Computed values

2H-MoS2 (P63/mmc, hexagonal), hydrogen at the sulfur position
functional: HSE06
remark: this charge state isn't settled
closest hydrogen–molybdenum distance, charge state +1: 2.06 Å
H displacement from the ideal lattice site, charge state +1: 0.50 Å
closest hydrogen–molybdenum distance, charge state 0: 2.04 Å
H displacement from the ideal lattice site, charge state 0: 0.56 Å
closest hydrogen–molybdenum distance, charge state -1: 1.99 Å
H displacement from the ideal lattice site, charge state -1: 0.63 Å